First-principles data

According to DFT-r2SCAN, Ca3Ni2 (R-3) has a net magnetization of 0.00 μB/atom.

According to r2SCAN+rVV10, AlH3NO4P (P3) has a shear modulus of elasticity of 18 GPa and a Young's modulus (Y) of 44 GPa.

According to DFT-PBEsol, Ga3Ge2NbO14Sr3 (P321) has a ρ_calc of 5.01 g/cm^3 and a formation energy with respect to competing phases of -13 meV atom⁻¹.

At the DFT-r2SCAN level, PrGa2Al2 (I4/mmm) shows an atomic volume of 19.8 A^3/atom.